With DFT-r2SCAN, we obtain for Y₂GeAs (Cmcm) a shear modulus of 52 GPa and a Young's modulus of 128 GPa.